formula  symmetry  system  theory  remark  result
cubic Cs2RuZnC6N6  Fm-3m  -  hybrid DFT (HSE06)  -  E_f -0.2 eV/atom
tetragonal LiAlTe2  I4/mcm  -  DFT (LDA)  -  effective mass of electrons 0.28 m_e
trigonal CdTiTeO6  P312  -  DFT (LDA)  doubtful  directionally averaged hole effective mass (harmonic mean) 1.732 m_e
orthorhombic NbPd  Pmma  in the unit cell of VPd  HISS  without LO-TO splitting  highest phonon wavenumber at q = 0 (without LO–TO splitting) 320 cm-1
γ′-TaCo3  -  -  WC  -  theoretical electronic band gap 0.0 eV
tetragonal BeZn2S2Se  I-4m2  -  mBJ  -  effective mass of electrons 0.27 m_e
tetragonal CuAl2Se4  I-42m  -  PET-OMAD-S (machine-learned potential)  -  elastic constant C44 18.23 GPa; polycrystalline Poisson's ratio ν (Hill average) 0.339; vL (polycrystal) 3.628 km/s; isotropic aggregate VS 1.792 km/s; Debye temperature from elastic wave velocities 212.2 K
trigonal Hf6N2O  P-31m  -  SevenNet-0 (machine-learned potential)  -  Hill shear modulus 49.31 GPa; polycrystalline Young's modulus (Hill) 135.7 GPa; elastic constant C11 269.0 GPa; elastic constant C12 139.7 GPa; elastic constant C13 143.5 GPa; elastic constant C33 244.2 GPa